DFT results

Crystal, Space group, Case, Functional, Remark, Result, observed
Li6Hf2O7, C2/c, "Y substituting for Hf, 1 in 4", PW91, -, net spin moment of the cell 0.938 μB; largest spin moment on one atom 0.146 μB, -
TiW4(010) surface, Fmmm, 9.0 Å slab, PBE, -, work function 4.77 eV, -
GeSi3, P3m1, "Ga substituting for Ge (site 3 of 3), 1 in 9", r2SCAN, -, lattice constant a 3.860 Å; lattice constant c 19.24 Å; mean distance from the doped site to its 4 nearest neighbours 2.391 Å; change in volume per atom 0.034 %, -
GaB2As3, P3m1, "Zn substituting for B (site 1 of 4), 1 in 16", PET-OMAD-S (machine-learned potential), -, substitution energy 0.07 eV, -
CrIBr2, -, two-dimensional (2D) nanosheet, PBEsol, -, formation energy -0.82 eV per atom, -
BC2P, Pmm2, -, HSE03, -, calculated band gap 0.77 eV, -
TiGeO4(010) surface, Cmmm, 6.4 Å slab, r2SCAN, -, calculated smallest direct gap 2.211 eV, -
yttrium sesquioxide (Y2O3), R-3c, "(0001) face, 7.5 Å slab", HSE06@PBE, -, electron affinity 1.13 eV, Y2O3 (Ia-3): electron affinity = 1.84 eV
ScInO3(0001) surface, R-3, 4.7 Å slab, LDA, -, mean distance to the nearest neighbour 1.992 Å; distance between the film's outermost nuclei 3.107 Å; shortest distance between two atoms 1.973 Å, -
YSc2N3, Immm, -, PBEsol, -, bulk modulus 195 GPa, -
Ti2N2S, Cmc21, -, r2SCAN, -, mean electron effective mass 0.96 electron masses, -
ordered Hf0.5Ti0.5Si2, Amm2, -, PET-OMAD-S (machine-learned potential), -, shear modulus (Hill average) 94.40 GPa; Young's modulus (Hill average) 229.1 GPa; Poisson's ratio (Hill average) 0.213; longitudinal speed of sound in a polycrystal 6.419 km/s; transverse speed of sound in a polycrystal 3.875 km/s; elastic Debye temperature 518.2 K, -
ordered Sn0.25Si0.25Ge0.5(11-20) surface, R3m, "hydrogen-terminated film, 6.3 Å thick", PET-OMat-S (machine-learned potential), -, surface energy relative to the bulk and H2 molecules 0.164 J/m², -
rutile vanadium(IV) oxide(100) surface, -, 9.1 Å slab, PBEsol, -, surface energy 0.71 J/m², -
Mo2As2O(0001) surface, R-3m, 12.6 Å slab, PBEsol, -, mean distance to the nearest neighbour 2.098 Å; distance between the film's outermost nuclei 11.09 Å; shortest distance between two atoms 1.747 Å, -
Ru3Rh, Imm2, -, LAK, doubtful: it includes the strain energy of another functional's geometry, energy of mixing from Ru and Rh in the P63/mmc structure 10.77 meV/atom, -
TiMoS4, P-6m2, "scandium on the titanium site (ScTi), 1/4 substitution", LDA, -, density of states within about 0.4 eV of the Fermi level 0.181 states/eV per atom, -
Mg2CdZnS4, I-42m, "antimony on the zinc site (SbZn), 1-in-4 doping, with +1.2% equibiaxial strain parallel to (001)", PBE, "doubtful: the moment doesn't fit the electron count, so bands are partly filled on this k-mesh", net spin moment of the cell 0.779 μB; largest spin moment on one atom 0.184 μB, -
ordered AlP0.5As0.5(11-20) surface, R3m, 3.9 Å slab, MACE-MPA-0 (machine-learned potential), -, surface energy 0.66 J/m², -
InGa2Al3Te6, -, "zinc on the gallium site (ZnGa) in a sheet, 1/6 substitution", r2SCAN, -, net spin moment of the cell 1 μB; largest spin moment on one atom 0.114 μB, -
AlGa3As3P, R3m, -, PBEsol, doubtful, static dielectric constant 14.0, -
SnSb2Se2Te2, R3m, -, PBE+D3(BJ), -, formation energy -0.25 eV per atom, -
B3PSb2, P3m1, under +1% of biaxial strain in the (0001) plane ({111} on the underlying cubic axes), r²SCAN+rVV10, -, calculated widest gap near the Fermi level 0.627 eV; calculated gap between filled and empty levels 0.627 eV, -
Nb2MoCN2, P-6m2, -, r2SCAN, -, density of states within about 0.2 eV of the Fermi level 0.295 states/eV per atom, -